| Formula | Case | Method | Remark | Result |
|---|---|---|---|---|
| (2×2)-O_hcp/Ru(0001) at θ_O = 0.25 | surface Ru atom (bonded to 9 Ru, and to Cl of the adsorbate; 1.2 Å below the adsorbate-free surface's top heavy atom) beside intact adsorbed AlMe2Cl, 0.99 nm⁻² coverage | r2SCAN ΔSCF on r2SCAN+rVV10 geometries | its lab check passed, but had no case like this | core-level Ru 3d5/2 binding energy (from the Fermi level, calibrated to one measured line) 279.67 eV; core-level Ru 3d5/2 binding-energy shift (relative to the substrate's own line) -0.32 eV; initial-state part of the Ru 3d5/2 shift (relative to the substrate's own line) -0.29 eV; final-state (screening) part of the Ru 3d5/2 shift (relative to the substrate's own line) -0.03 eV |
| bare RuAl (110) substrate | surface Ru atom (bonded to 6 Al and 4 Ru, and to S of the adsorbate; 0.1 Å above the adsorbate-free surface's top heavy atom; one of 2 alike) beside intact adsorbed H2S, 1.00 nm⁻² coverage | RPBE ΔSCF on r2SCAN+rVV10 geometries | its lab check passed, but had no case like this; its calibration, in a metal, may not carry over; at best metastable, as a reacted form is lower | core-level Ru 3d5/2 binding energy (from the Fermi level, calibrated to one measured line) 278.86 eV |